At the r2SCAN+rVV10 with HSE06 band edges level, NaCl(100) on top of NaErS2(10-14), lattice match 3 (remark: 4f levels left out) shows a valence band offset ΔEv (positive if lower in NaErS2) of -2.29 eV and a conduction band offset ΔEc (positive if lower in NaErS2) of 1.26 eV. At the r2SCAN+rVV10 with HSE06 band edges level, SrCO3(001) on top of ZnGa2O4(111) shows a valence band offset ΔEv (positive if lower in ZnGa2O4) of -0.978 eV and a conduction band offset ΔEc (positive if lower in ZnGa2O4) of 1.01 eV.